## gaseous tricarbonyl(methylcyclopentadienyl)manganese (Mn(MeCp)(CO)3), Mn atom (bonded to 8 C), isolated gas-phase molecule
r2SCAN ΔSCF on r2SCAN+rVV10 geometries results
remark: its lab check passed, but lacked some of these elements; its calibration, in a metal, may not carry over; less sure for a transition metal in a compound
Mn 2p3/2 BE (vs. E$_{vac}$, one-point calibration to experiment): 646.05 eV

## gaseous dimanganese decacarbonyl (Mn2(CO)10), Mn atom (bonded to 5 C and Mn; one of 2 alike), isolated molecule
RPBE ΔSCF on r2SCAN+rVV10 geometries results
remark: its lab check passed, but lacked some of these elements; its calibration, in a metal, may not carry over; less sure for a transition metal in a compound
Mn 2p3/2 BE (vs. E$_{vac}$, one-point calibration to experiment): 646.82 eV